Computed values

BEEF-vdW on rev-vdW-DF2 geometries predicts that an ordered monolayer of the phosphonic acid C12H27O3P (R-PO(OH)2 → RPO3* + H2, R = dodecyl) on pristine Rh(111) (surface density 4.02 molecules per nm², 1 in each cell) (remark: not checked against measurements) has a SAM formation energy per molecule vs the unfunctionalized surface and gas-phase precursor (negative if exothermic) of -1.11 eV and a substrate workfunction (WF) before SAM deposition of 5.36 eV.